Simulation summary

[TASK] TaO2I (space group Cmcm, No. 63), isolated sheet, number of layers: 1: CBM effective mass = 0.33 m0